Computed values

La3Pd2CuAl3(10-10) slab (P-62m), film thickness 12.5 Å
functional: DFT (r2SCAN)
work function: 2.44 eV

NiCu5Al6(010) slab (Cmmm), film thickness 12.3 Å
functional: hybrid DFT (HSE06)
remark: doubtful: the k-mesh, or the interpolation on it, may be too coarse
work function: 4.61 eV

HfNb4N5(100) slab (I4/m), film thickness 14.1 Å
functional: r2SCAN+SOC
work function: 3.13 eV

RhPt3(111) slab (Pm-3m), film thickness 6.7 Å
functional: hybrid DFT (HSE06)
work function: 5.82 eV

SnZnSeTe, neutral Se vacancy in a sheet, calculated in a cell of 36 atoms
functional: DFT-PBEsol
remark: doubtful
work function: 4.64 eV

ZrTiC(001) slab (C2/m), film thickness 10.8 Å
functional: DFT-PBEsol
work function: 3.31 eV

NiCo2Se4(010) slab (C2/m), film thickness 3.5 Å
functional: DFT-PBEsol
work function: 4.71 eV

La2H5 (I41/amd), (110) surface, 5.8 Å film
functional: HISS
work function: 2.04 eV